Calculated properties

PBEsol predicts that Sc2AgSn [No. 225] has a volume of 20.5 Å³ per atom. rVV10 predicts that SbSeCl [C2/m] has a volume of 28.1 Å³ per atom. LDA gives Cs2KIn2I5 [No. 12] a formation energy of -1.38 eV per atom. DD-PBE0 predicts that ZnGa2SeSTe2 [No. 1] (under biaxial strain of -3% in the (100) plane) has a calculated band gap of 2.04 eV.